| Formula | Space group | Functional | Result |
|---|---|---|---|
| CrCoAs | P-62m, hexagonal | r²SCAN | electrons per atom (filled shells, As 4p) 3.9; band centre from the Fermi level (filled shells, As 4p) -5.16 eV |
| C10H8IN3NiO | C2/m, monoclinic | r2SCAN+rVV10 | electrons per atom (filled shells, N 2p) 3.3; band centre from the valence band top (filled shells, N 2p) -5.88 eV; electrons per atom (filled shells, H 1s) 0.7; band centre from the valence band top (filled shells, H 1s) -6.55 eV; electrons per atom (filled shells, I 5p) 5.5; band centre from the valence band top (filled shells, I 5p) -1.23 eV |
| AgCuIrF6 | P4_2nm, tetragonal | r²SCAN | electrons per atom (filled shells, Ag 4d) 9.8; band centre from the Fermi level (filled shells, Ag 4d) -1.53 eV; electrons per atom (filled shells, Cu 3d) 9.3; band centre from the Fermi level (filled shells, Cu 3d) -1.90 eV; electrons per atom (filled shells, Ir 5d) 6.8; band centre from the Fermi level (filled shells, Ir 5d) -2.27 eV |
| BiIrF8 | P2_1/m, monoclinic | r2SCAN+rVV10 | electrons per atom (filled shells, F 2p) 5.5; band centre from the valence band top (filled shells, F 2p) -3.98 eV |
| SrAl2SnS6 | C2/c, monoclinic | r2SCAN+rVV10 | electrons per atom (filled shells, Al 3p) 1.6; electrons per atom (filled shells, Sn 5s) 1.2; band centre from the valence band top (filled shells, Sn 5s) -7.72 eV; electrons per atom (filled shells, Sn 5p) 1.9; electrons per atom (filled shells, S 3p) 4.8; band centre from the valence band top (filled shells, S 3p) -2.01 eV |
| ZrGeTeSe3 | Cmc2_1, orthorhombic | r2SCAN+rVV10 | electrons per atom (filled shells, Te 5p) 4.2; band centre from the valence band top (filled shells, Te 5p) -2.54 eV; electrons per atom (filled shells, Se 4p) 4.3; band centre from the valence band top (filled shells, Se 4p) -3.24 eV |
| C14H15NO2 | P2_1, monoclinic | r2SCAN+rVV10 | electrons per atom (filled shells, C 2p) 2.8; band centre from the valence band top (filled shells, C 2p) -5.33 eV; electrons per atom (filled shells, H 1s) 0.7; band centre from the valence band top (filled shells, H 1s) -5.94 eV; electrons per atom (filled shells, O 2p) 4.5; band centre from the valence band top (filled shells, O 2p) -4.36 eV |
| YTiNbO6 | P-31c | r²SCAN | electrons per atom (filled shells, O 2p) 4.9; band centre from the valence band top (filled shells, O 2p) -1.93 eV |
| La4BiPS2 | P2/m | r2SCAN+rVV10 | electrons per atom (filled shells, La 5d) 2.0; electrons per atom (filled shells, La 4f) 0.2; band centre from the Fermi level (filled shells, La 4f) -2.15 eV; electrons per atom (filled shells, Bi 6s) 1.5; band centre from the Fermi level (filled shells, Bi 6s) -10.72 eV; electrons per atom (filled shells, Bi 6p) 3.6 |
| Zr9Ta4Pt | P6_3/mmc, hexagonal | r²SCAN | electrons per atom (filled shells, Zr 4d) 3.0; band centre from the Fermi level (filled shells, Zr 4d) -1.35 eV; electrons per atom (filled shells, Ta 5d) 4.1; band centre from the Fermi level (filled shells, Ta 5d) -1.46 eV; electrons per atom (filled shells, Pt 5d) 8.8; band centre from the Fermi level (filled shells, Pt 5d) -4.49 eV |
| Co5NiAl6 | Cmmm, orthorhombic | r²SCAN | electrons per atom (filled shells, Co 3d) 8.1; band centre from the Fermi level (filled shells, Co 3d) -2.04 eV; electrons per atom (filled shells, Ni 3d) 8.9; band centre from the Fermi level (filled shells, Ni 3d) -2.60 eV; electrons per atom (filled shells, Al 3p) 2.3; band centre from the Fermi level (filled shells, Al 3p) -4.43 eV |
| Zn7Ga5 | C2/m, monoclinic | r²SCAN | electrons per atom (filled shells, Zn 3d) 10; band centre from the Fermi level (filled shells, Zn 3d) -7.90 eV; electrons per atom (filled shells, Ga 4s) 1.5; band centre from the Fermi level (filled shells, Ga 4s) -6.23 eV; electrons per atom (filled shells, Ga 4p) 2.7; band centre from the Fermi level (filled shells, Ga 4p) -4.18 eV |
| La2RuZn2 | C2/m | r²SCAN | electrons per atom (filled shells, La 5d) 2.5; band centre from the Fermi level (filled shells, La 5d) -1.87 eV; electrons per atom (filled shells, La 4f) 0.2; band centre from the Fermi level (filled shells, La 4f) -1.40 eV; electrons per atom (filled shells, Ru 4d) 7.6; band centre from the Fermi level (filled shells, Ru 4d) -1.85 eV |
| CdGaBO4 | I-4, tetragonal | r²SCAN | electrons per atom (filled shells, Cd 4d) 9.9; band centre from the valence band top (filled shells, Cd 4d) -6.15 eV; electrons per atom (filled shells, Ga 4s) 0.5; band centre from the valence band top (filled shells, Ga 4s) -6.20 eV; electrons per atom (filled shells, Ga 4p) 0.8; band centre from the valence band top (filled shells, Ga 4p) -3.84 eV |
| Ba2LaPaS6 | P2_1/c, monoclinic | r2SCAN+rVV10 | electrons per atom (filled shells, Ba 5p) 6.0; band centre from the valence band top (filled shells, Ba 5p) -11.74 eV; electrons per atom (filled shells, La 5d) 1.8; electrons per atom (filled shells, La 4f) 0.2; band centre from the valence band top (filled shells, La 4f) -0.87 eV; electrons per atom (filled shells, Pa 6d) 2.8 |
| NiRuRhPt | I-4m2, tetragonal | r²SCAN | electrons per atom (filled shells, Pt 5d) 8.8; band centre from the Fermi level (filled shells, Pt 5d) -4.21 eV |
| Y2Ni3Ga5 | Ibam, orthorhombic | r²SCAN | electrons per atom (filled shells, Y 4d) 2.1; band centre from the Fermi level (filled shells, Y 4d) -2.60 eV; electrons per atom (filled shells, Ni 3d) 8.8; band centre from the Fermi level (filled shells, Ni 3d) -2.07 eV; electrons per atom (filled shells, Ga 4s) 1.1; band centre from the Fermi level (filled shells, Ga 4s) -6.79 eV |
| Y2RuGeSi | C2/m, monoclinic | r²SCAN | electrons per atom (filled shells, Y 4d) 2.1; band centre from the Fermi level (filled shells, Y 4d) -2.32 eV; electrons per atom (filled shells, Ru 4d) 7.5; band centre from the Fermi level (filled shells, Ru 4d) -2.46 eV; electrons per atom (filled shells, Ge 4s) 1.3; band centre from the Fermi level (filled shells, Ge 4s) -8.73 eV |
| calcium dodecaboride | Fm-3m, cubic | r²SCAN | electrons per atom (filled shells, B 2p) 2.4; band centre from the Fermi level (filled shells, B 2p) -4.34 eV |
| Zr2Ni3AuAl2 | P3m1, trigonal | r²SCAN | electrons per atom (filled shells, Al 3p) 2.6; band centre from the Fermi level (filled shells, Al 3p) -3.06 eV |
| C14H18O6 | P-1, triclinic | r2SCAN+rVV10 | electrons per atom (filled shells, C 2p) 2.7; band centre from the valence band top (filled shells, C 2p) -5.72 eV; electrons per atom (filled shells, H 1s) 0.7; band centre from the valence band top (filled shells, H 1s) -6.11 eV; electrons per atom (filled shells, O 2p) 4.5; band centre from the valence band top (filled shells, O 2p) -5.18 eV |
| SrNiIn | Pnma | r²SCAN | electrons per atom (filled shells, Ni 3d) 9.1; band centre from the Fermi level (filled shells, Ni 3d) -1.25 eV; electrons per atom (filled shells, In 5s) 1.5; band centre from the Fermi level (filled shells, In 5s) -5.49 eV; electrons per atom (filled shells, In 5p) 2.6; band centre from the Fermi level (filled shells, In 5p) -2.07 eV |
| BaPd4CuSb2 | R-3m | r²SCAN | electrons per atom (filled shells, Sb 5s) 1.6; band centre from the Fermi level (filled shells, Sb 5s) -9.96 eV; electrons per atom (filled shells, Sb 5p) 3.6; band centre from the Fermi level (filled shells, Sb 5p) -3.60 eV |
| TlHgScF6 | P312, trigonal | r²SCAN | electrons per atom (filled shells, Tl 6s) 1.9; band centre from the valence band top (filled shells, Tl 6s) -1.43 eV; electrons per atom (filled shells, Tl 6p) 0.3; band centre from the valence band top (filled shells, Tl 6p) -2.94 eV; electrons per atom (filled shells, Hg 5d) 9.9; band centre from the valence band top (filled shells, Hg 5d) -4.23 eV |